DFT results

DFT-r2SCAN run on CdNiCe (space group No. 189) (remark: doubtful: it includes the strain energy of another functional's geometry) finished: formation energy per atom = -0.26 eV atom⁻¹